| Formula | Case | Method | Remark | Result |
|---|---|---|---|---|
| an adlayer of AlCl on Ir(111) | 1.03 nm² cell | optB88-vdW//rev-vdW-DF2 | not checked against measurements | average E$_{ads}$ at 1.0 adsorbates/nm², negative for exothermic adsorption -3.51 eV; average E$_{ads}$ at 7.8 adsorbates/nm², negative for exothermic adsorption -3.64 eV; average E$_{ads}$ at 8.7 adsorbates/nm², negative for exothermic adsorption -3.46 eV; average E$_{ads}$ at 9.7 adsorbates/nm², negative for exothermic adsorption -3.33 eV; average E$_{ads}$ at 10.7 adsorbates/nm², negative for exothermic adsorption -3.14 eV |
| adlayer of tmeda on Ni/Si-terminated NiSi(010) (axes b < a < c) | 1.16 nm² cell, tmeda: tetramethylethylenediamine | RPBE//rev-vdW-DF2 | not checked against measurements | average E$_{ads}$ at 1.7 adsorbates/nm², negative for exothermic adsorption 0.64 eV; average E$_{ads}$ at 2.6 adsorbates/nm², negative for exothermic adsorption 0.60 eV |
| AlF adsorbed on Al/Rh-terminated RhAl(110) | A = 1.01 nm² | RPBE//rev-vdW-DF2 | not checked against measurements; the surface itself rearranges; at best metastable in rev-vdW-DF2; lies above a mixture of thinner and denser layers in rev-vdW-DF2 | average E$_{ads}$ at 12.9 adsorbates/nm², negative for exothermic adsorption -1.77 eV |
| overlayer of C$_6$H$_6$ on Si-terminated C54-phase TiSi$_2$(111) | A = 1.36 nm² | RPBE//rev-vdW-DF2 | not checked against measurements; the surface itself rearranges; a forced packing, past saturation | average E$_{ads}$ at 4.4 adsorbates/nm², negative for exothermic adsorption 2.50 eV |